When the Rh(acac)3–O2–NH3 thermal ALD process for Rh on Rh(111) (doses: 10 Pa for 2 s then 100 Pa for 10 s then 100 Pa for 10 s, with 5 s purges, acac: acetylacetonate) is calculated with a mean-field microkinetic model on rev-vdW-DF2 (worse than guessing on published processes) (remark: this model missed its lab check; the model has no sink for the precursor's carbon, so any that stays limits growth; no growth of Rh, with solid RhO2 favoured; that may be false, as this functional puts deposition too far uphill), the net Rh growth per cycle at 100 °C is 0.00 atoms/nm².

When thermal atomic layer deposition of RhSi from Rh(CH2CHCH2)(CO)2, SiHCl3 and H2, in that order, on the silicon-terminated RhSi(011) surface (MnP structure, b < a < c) (doses: 10 Pa for 2 s then 100 Pa for 10 s then 100 Pa for 10 s, with 5 s purges) is calculated with a mean-field microkinetic model on RPBE//rev-vdW-DF2 (worse than guessing on published processes) (remark: this model missed its lab check; growth from the precursor alone may be false; the model has no sink for the precursor's carbon, so any that stays limits growth; unlimited, CVD-like growth from an endless supply of gas, off the film's composition, with solid C favoured), the net Rh growth per cycle at 300 °C is 8.2 atoms/nm², the net Si growth per cycle at 300 °C is 0.093 atoms/nm², the net Rh growth per cycle at 400 °C is 310 atoms/nm² and the net Si growth per cycle at 400 °C is 0.77 atoms/nm².